{"formula": "diamond cubic Si", "case": "interstitial C atom neighboring an interstitial O atom (C_i–O_i), total magnetic moment 1 μB for q = +1 and 0 μB for q = 0", "xc": "DD-r2SCAN", "mass-weighted displacement ΔQ between the charge states (+1/0) [amu^½ Å]": 0.77, "largest displacement of an atom between the charge states (+1/0) [Å]": 0.06}
{"formula": "beta-Ga2O3", "sg": "C2/m", "case": "interstitial C atom (C_i), total magnetic moment 0 μB for q = +2 and 1 μB for q = +1", "xc": "DFT-r2SCAN", "remark": "one charge is never the lowest (negative U)", "mass-weighted displacement ΔQ between the charge states (+2/+1) [amu^½ Å]": 2.43, "largest displacement of an atom between the charge states (+2/+1) [Å]": 0.21}
{"formula": "β-Si3N4", "sg": "P63/m", "case": "interstitial Si, net spin 0 μB at charge -2 and 1 μB at charge -3", "xc": "DD-r2SCAN", "mass-weighted displacement ΔQ between the charge states (-2/-3) [amu^½ Å]": 5.79, "largest displacement of an atom between the charge states (-2/-3) [Å]": 0.55}
{"formula": "4H-SiC", "sg": "P63mc", "case": "interstitial B, net spin 0 μB at charge +3 and 1 μB at charge +2, in a metastable form at charge +2", "xc": "DFT-HSE06", "mass-weighted displacement ΔQ between the charge states (+3/+2) [amu^½ Å]": 2.65, "largest displacement of an atom between the charge states (+3/+2) [Å]": 0.67}
{"formula": "InGaZnO4", "sg": "P2/m", "case": "missing Zn atom (V_Zn), ordered cations, spin moment of 1 μB in the +1 charge state and 0 μB in the 0 charge state", "xc": "DFT-r2SCAN", "remark": "one charge is never the lowest (negative U)", "mass-weighted displacement ΔQ between the charge states (+1/0) [amu^½ Å]": 3.43, "largest displacement of an atom between the charge states (+1/0) [Å]": 0.31}
{"formula": "monoclinic HfO2", "case": "Zr-on-Hf substitution neighboring a missing O atom (Zr_Hf–V_O), O site in a shell of 4 Hf, mean radius 2.20 Å, charge states +1 and 0 with net moments of 1 μB and 0 μB respectively, the +1 state being metastable", "xc": "HISS", "mass-weighted displacement ΔQ between the charge states (+1/0) [amu^½ Å]": 2.78, "largest displacement of an atom between the charge states (+1/0) [Å]": 0.10}
{"formula": "wurtzite GaN", "sg": "P63mc", "case": "Ca-on-Ga substitution neighboring a missing N atom (Ca_Ga–V_N), total magnetic moment 1 μB for q = +1 and 0 μB for q = 0", "xc": "HISS", "mass-weighted displacement ΔQ between the charge states (+1/0) [amu^½ Å]": 3.91, "largest displacement of an atom between the charge states (+1/0) [Å]": 0.29}
{"formula": "alpha-Al2O3", "case": "S-on-O substitution (S_O), total magnetization (μB): 1 for q = +3, 0 for q = +2, metastable minimum for q = +2", "xc": "DFT-r2SCAN", "remark": "it has rearranged away from the named sites; one charge is never the lowest (negative U)", "mass-weighted displacement ΔQ between the charge states (+3/+2) [amu^½ Å]": 6.50, "largest displacement of an atom between the charge states (+3/+2) [Å]": 0.79}
{"formula": "alpha-quartz SiO2", "sg": "P3221", "case": "As-on-Si substitution neighboring an interstitial H atom (As_Si–H_i), total magnetization (μB): 1 for q = -1, 0 for q = -2, metastable minimum for q = -2", "xc": "DD-r2SCAN", "remark": "it has rearranged away from the named sites; one charge is never the lowest (negative U); the pair isn't bound at some charges", "mass-weighted displacement ΔQ between the charge states (-1/-2) [amu^½ Å]": 5.50, "largest displacement of an atom between the charge states (-1/-2) [Å]": 0.51}